With scalar-relativistic ωB97M-V, we obtain for the helium–platinum neutral-atom pair in isolation (energies in the center-of-mass system, classical scattering by the repulsive branch of the lowest state identified) (remark: not checked against measurements) a momentum-transfer cross section at 100 eV of 1.67 Å², a momentum-transfer cross section at 300 eV of 0.909 Å², a momentum-transfer cross section at 1000 eV of 0.401 Å² and a momentum-transfer cross section at 3000 eV of 0.161 Å².
With scalar-relativistic r2SCAN, we obtain for an isolated pair of neutral Mg and Os atoms (lowest electronic state found, classical scattering by the repulsive part of the potential, by centre-of-mass energy) (remark: not checked against measurements) a momentum-transfer cross section at 100 eV of 3.76 Å², a momentum-transfer cross section at 300 eV of 2.29 Å², a momentum-transfer cross section at 1000 eV of 1.18 Å² and a momentum-transfer cross section at 3000 eV of 0.592 Å².
Calculations on the chlorine–antimony neutral-atom pair in isolation (energies in the center-of-mass system, classical scattering by the repulsive branch of the lowest state identified) with scalar-relativistic LDA (remark: not checked against measurements) yield a momentum-transfer cross section at 100 eV of 4.41 Å², a momentum-transfer cross section at 300 eV of 2.62 Å², a momentum-transfer cross section at 1000 eV of 1.36 Å² and a momentum-transfer cross section at 3000 eV of 0.657 Å².
With scalar-relativistic Hartree-Fock, we obtain for the calcium–germanium neutral-atom pair in isolation (energies in the center-of-mass system, classical scattering by the repulsive branch of the lowest state identified) (remark: not checked against measurements) a momentum-transfer cross section at 100 eV of 3.93 Å², a momentum-transfer cross section at 300 eV of 2.25 Å², a momentum-transfer cross section at 1000 eV of 1.09 Å² and a momentum-transfer cross section at 3000 eV of 0.545 Å².
Calculations on an isolated pair of neutral In and Te atoms (lowest electronic state found, classical scattering by the repulsive part of the potential, by centre-of-mass energy) with scalar-relativistic ωB97M-V (remark: not checked against measurements) yield a momentum-transfer cross section at 100 eV of 5.54 Å², a momentum-transfer cross section at 300 eV of 3.63 Å², a momentum-transfer cross section at 1000 eV of 2.07 Å² and a momentum-transfer cross section at 3000 eV of 1.12 Å².
Calculations on the carbon–calcium neutral-atom pair in isolation (energies in the center-of-mass system, classical scattering by the repulsive branch of the lowest state identified) with scalar-relativistic Hartree-Fock (remark: not checked against measurements) yield a momentum-transfer cross section at 100 eV of 2.02 Å², a momentum-transfer cross section at 300 eV of 1.13 Å², a momentum-transfer cross section at 1000 eV of 0.464 Å² and a momentum-transfer cross section at 3000 eV of 0.180 Å².
Calculations on the sodium–tantalum neutral-atom pair in isolation (energies in the center-of-mass system, classical scattering by the repulsive branch of the lowest state identified) with scalar-relativistic r2SCAN (remark: not checked against measurements) yield a momentum-transfer cross section at 100 eV of 3.60 Å², a momentum-transfer cross section at 300 eV of 2.08 Å², a momentum-transfer cross section at 1000 eV of 1.08 Å² and a momentum-transfer cross section at 3000 eV of 0.541 Å².
Calculations on the magnesium–manganese neutral-atom pair in isolation (energies in the center-of-mass system, classical scattering by the repulsive branch of the lowest state identified) with scalar-relativistic PBE0 (remark: not checked against measurements) yield a momentum-transfer cross section at 100 eV of 2.95 Å², a momentum-transfer cross section at 300 eV of 1.64 Å², a momentum-transfer cross section at 1000 eV of 0.743 Å² and a momentum-transfer cross section at 3000 eV of 0.340 Å².
With scalar-relativistic LDA, we obtain for an isolated pair of neutral Sc and Re atoms (lowest electronic state found, classical scattering by the repulsive part of the potential, by centre-of-mass energy) (remark: not checked against measurements) a momentum-transfer cross section at 100 eV of 3.91 Å², a momentum-transfer cross section at 300 eV of 2.58 Å², a momentum-transfer cross section at 1000 eV of 1.48 Å² and a momentum-transfer cross section at 3000 eV of 0.787 Å².
With scalar-relativistic PBE0, we obtain for the helium–magnesium neutral-atom pair in isolation (energies in the center-of-mass system, classical scattering by the repulsive branch of the lowest state identified) (remark: not checked against measurements) a momentum-transfer cross section at 100 eV of 1.08 Å², a momentum-transfer cross section at 300 eV of 0.406 Å², a momentum-transfer cross section at 1000 eV of 0.122 Å² and a momentum-transfer cross section at 3000 eV of 0.0347 Å².
Calculations on the boron–germanium neutral-atom pair in isolation (energies in the center-of-mass system, classical scattering by the repulsive branch of the lowest state identified) with scalar-relativistic Hartree-Fock (remark: not checked against measurements) yield a momentum-transfer cross section at 100 eV of 2.11 Å², a momentum-transfer cross section at 300 eV of 1.11 Å², a momentum-transfer cross section at 1000 eV of 0.504 Å² and a momentum-transfer cross section at 3000 eV of 0.200 Å².
Calculations on the sulfur–palladium neutral-atom pair in isolation (energies in the center-of-mass system, classical scattering by the repulsive branch of the lowest state identified) with scalar-relativistic CCSD(T) (remark: not checked against measurements) yield a momentum-transfer cross section at 100 eV of 3.66 Å², a momentum-transfer cross section at 300 eV of 2.33 Å², a momentum-transfer cross section at 1000 eV of 1.23 Å² and a momentum-transfer cross section at 3000 eV of 0.597 Å².
Calculations on the selenium–krypton neutral-atom pair in isolation (energies in the center-of-mass system, classical scattering by the repulsive branch of the lowest state identified) with scalar-relativistic r2SCAN (remark: not checked against measurements) yield a momentum-transfer cross section at 100 eV of 4.53 Å², a momentum-transfer cross section at 300 eV of 2.74 Å², a momentum-transfer cross section at 1000 eV of 1.45 Å² and a momentum-transfer cross section at 3000 eV of 0.763 Å².
Calculations on an isolated pair of neutral Nb and Ag atoms (lowest electronic state found, classical scattering by the repulsive part of the potential, by centre-of-mass energy) with scalar-relativistic PBE0 (remark: not checked against measurements) yield a momentum-transfer cross section at 100 eV of 4.80 Å², a momentum-transfer cross section at 300 eV of 3.10 Å², a momentum-transfer cross section at 1000 eV of 1.80 Å² and a momentum-transfer cross section at 3000 eV of 0.968 Å².
Calculations on the beryllium–palladium neutral-atom pair in isolation (energies in the center-of-mass system, classical scattering by the repulsive branch of the lowest state identified) with scalar-relativistic ωB97M-V (remark: not checked against measurements) yield a momentum-transfer cross section at 100 eV of 2.20 Å², a momentum-transfer cross section at 300 eV of 1.22 Å², a momentum-transfer cross section at 1000 eV of 0.545 Å² and a momentum-transfer cross section at 3000 eV of 0.230 Å².
With scalar-relativistic ωB97M-V, we obtain for an isolated pair of neutral Ge and Bi atoms (lowest electronic state found, classical scattering by the repulsive part of the potential, by centre-of-mass energy) (remark: not checked against measurements) a momentum-transfer cross section at 100 eV of 4.99 Å², a momentum-transfer cross section at 300 eV of 3.25 Å², a momentum-transfer cross section at 1000 eV of 1.86 Å² and a momentum-transfer cross section at 3000 eV of 1.02 Å².
With scalar-relativistic r2SCAN, we obtain for the rubidium–ruthenium neutral-atom pair in isolation (energies in the center-of-mass system, classical scattering by the repulsive branch of the lowest state identified) (remark: not checked against measurements) a momentum-transfer cross section at 100 eV of 4.67 Å², a momentum-transfer cross section at 300 eV of 3.02 Å², a momentum-transfer cross section at 1000 eV of 1.68 Å² and a momentum-transfer cross section at 3000 eV of 0.873 Å².
With scalar-relativistic PBE0, we obtain for the oxygen–krypton neutral-atom pair in isolation (energies in the center-of-mass system, classical scattering by the repulsive branch of the lowest state identified) (remark: not checked against measurements) a momentum-transfer cross section at 100 eV of 2.58 Å², a momentum-transfer cross section at 300 eV of 1.57 Å², a momentum-transfer cross section at 1000 eV of 0.741 Å² and a momentum-transfer cross section at 3000 eV of 0.329 Å².
With scalar-relativistic MP2, we obtain for the hydrogen–helium neutral-atom pair in isolation (energies in the center-of-mass system, classical scattering by the repulsive branch of the lowest state identified) (remark: not checked against measurements) a momentum-transfer cross section at 100 eV of 0.119 Å² and a momentum-transfer cross section at 300 eV of 0.0329 Å².
With scalar-relativistic ωB97M-V, we obtain for an isolated pair of neutral In and Cs atoms (lowest electronic state found, classical scattering by the repulsive part of the potential, by centre-of-mass energy) (remark: not checked against measurements) a momentum-transfer cross section at 100 eV of 5.94 Å², a momentum-transfer cross section at 300 eV of 3.73 Å², a momentum-transfer cross section at 1000 eV of 2.11 Å² and a momentum-transfer cross section at 3000 eV of 1.13 Å².
With scalar-relativistic CCSD(T), we obtain for the calcium–platinum neutral-atom pair in isolation (energies in the center-of-mass system, classical scattering by the repulsive branch of the lowest state identified) (remark: not checked against measurements) a momentum-transfer cross section at 100 eV of 4.22 Å².
Calculations on the titanium–palladium neutral-atom pair in isolation (energies in the center-of-mass system, classical scattering by the repulsive branch of the lowest state identified) with scalar-relativistic PBE0 (remark: not checked against measurements) yield a momentum-transfer cross section at 100 eV of 3.79 Å², a momentum-transfer cross section at 300 eV of 2.41 Å², a momentum-transfer cross section at 1000 eV of 1.36 Å² and a momentum-transfer cross section at 3000 eV of 0.701 Å².
Calculations on an isolated pair of neutral Li and W atoms (lowest electronic state found, classical scattering by the repulsive part of the potential, by centre-of-mass energy) with scalar-relativistic ωB97M-V (remark: not checked against measurements) yield a momentum-transfer cross section at 100 eV of 2.10 Å², a momentum-transfer cross section at 300 eV of 1.14 Å², a momentum-transfer cross section at 1000 eV of 0.516 Å² and a momentum-transfer cross section at 3000 eV of 0.218 Å².
With scalar-relativistic PBE0, we obtain for the chromium–yttrium neutral-atom pair in isolation (energies in the center-of-mass system, classical scattering by the repulsive branch of the lowest state identified) (remark: not checked against measurements) a momentum-transfer cross section at 100 eV of 3.76 Å², a momentum-transfer cross section at 300 eV of 2.39 Å², a momentum-transfer cross section at 1000 eV of 1.32 Å² and a momentum-transfer cross section at 3000 eV of 0.662 Å².
Calculations on the antimony–tellurium neutral-atom pair in isolation (energies in the center-of-mass system, classical scattering by the repulsive branch of the lowest state identified) with scalar-relativistic PBE0 (remark: not checked against measurements) yield a momentum-transfer cross section at 100 eV of 5.80 Å², a momentum-transfer cross section at 300 eV of 3.73 Å², a momentum-transfer cross section at 1000 eV of 2.12 Å² and a momentum-transfer cross section at 3000 eV of 1.13 Å².
Calculations on the silicon–rhenium neutral-atom pair in isolation (energies in the center-of-mass system, classical scattering by the repulsive branch of the lowest state identified) with scalar-relativistic r2SCAN (remark: not checked against measurements) yield a momentum-transfer cross section at 100 eV of 3.92 Å², a momentum-transfer cross section at 300 eV of 2.42 Å², a momentum-transfer cross section at 1000 eV of 1.26 Å² and a momentum-transfer cross section at 3000 eV of 0.643 Å².
Calculations on the scandium–iodine neutral-atom pair in isolation (energies in the center-of-mass system, classical scattering by the repulsive branch of the lowest state identified) with scalar-relativistic CCSD(T) (remark: not checked against measurements) yield a momentum-transfer cross section at 100 eV of 5.02 Å², a momentum-transfer cross section at 300 eV of 2.98 Å² and a momentum-transfer cross section at 1000 eV of 1.48 Å².
Calculations on an isolated pair of neutral Li and Ga atoms (lowest electronic state found, classical scattering by the repulsive part of the potential, by centre-of-mass energy) with scalar-relativistic PBE0 (remark: not checked against measurements) yield a momentum-transfer cross section at 100 eV of 1.63 Å², a momentum-transfer cross section at 300 eV of 0.823 Å², a momentum-transfer cross section at 1000 eV of 0.324 Å² and a momentum-transfer cross section at 3000 eV of 0.124 Å².
With scalar-relativistic LDA, we obtain for the manganese–bromine neutral-atom pair in isolation (energies in the center-of-mass system, classical scattering by the repulsive branch of the lowest state identified) (remark: not checked against measurements) a momentum-transfer cross section at 100 eV of 3.78 Å², a momentum-transfer cross section at 300 eV of 2.36 Å², a momentum-transfer cross section at 1000 eV of 1.25 Å² and a momentum-transfer cross section at 3000 eV of 0.622 Å².
With scalar-relativistic ωB97M-V, we obtain for the magnesium–scandium neutral-atom pair in isolation (energies in the center-of-mass system, classical scattering by the repulsive branch of the lowest state identified) (remark: not checked against measurements) a momentum-transfer cross section at 100 eV of 3.18 Å², a momentum-transfer cross section at 300 eV of 1.63 Å², a momentum-transfer cross section at 1000 eV of 0.725 Å² and a momentum-transfer cross section at 3000 eV of 0.313 Å².
Calculations on the boron–xenon neutral-atom pair in isolation (energies in the center-of-mass system, classical scattering by the repulsive branch of the lowest state identified) with scalar-relativistic ωB97M-V (remark: not checked against measurements) yield a momentum-transfer cross section at 100 eV of 3.11 Å², a momentum-transfer cross section at 300 eV of 1.64 Å², a momentum-transfer cross section at 1000 eV of 0.737 Å² and a momentum-transfer cross section at 3000 eV of 0.306 Å².
With scalar-relativistic ωB97M-V, we obtain for the rhenium–lead neutral-atom pair in isolation (energies in the center-of-mass system, classical scattering by the repulsive branch of the lowest state identified) (remark: not checked against measurements) a momentum-transfer cross section at 100 eV of 6.05 Å², a momentum-transfer cross section at 300 eV of 3.95 Å², a momentum-transfer cross section at 1000 eV of 2.32 Å² and a momentum-transfer cross section at 3000 eV of 1.35 Å².